DFT (r2SCAN) gives Mg2RhAl2In (C2/m) (remark: doubtful: the cell and its end members may not have kept one structure) a mixing energy relative to Mg2RhAl3 and Mg2RhIn3 in the R-3m structure of 24.82 meV/atom.